First-principles data

* bare GaN(10-10), surface Ga atom (bonded to 3 N, and to O of the adsorbate; level with the adsorbate-free surface's top heavy atom) beside intact adsorbed HCOOH, coverage 1.01 per nm²: HSE06 ΔSCF on r2SCAN+rVV10 geometries (remark: its lab check passed, but had no case like this; at best metastable, as a reacted form is lower) binding energy offset of the gallium 2p3/2 photoemission peak from the substrate's own peak 0.42 eV
* clean (010) surface of β-Ga2O3, surface Ga atom (bonded to 3 O, and to I of the adsorbate; 0.2 Å above the adsorbate-free surface's top heavy atom) beside reacted SiH2I2 (split into SiH2 (on O) and 2 × I (on Ga)), surface coverage 0.73 nm⁻²: PBEsol ΔSCF on r2SCAN+rVV10 geometries (remark: its lab check passed, but had no case like this; the surface is metastable, as it has a lower form; other products may be lower) binding energy offset of the gallium 2p3/2 photoemission peak from the substrate's own peak -0.21 eV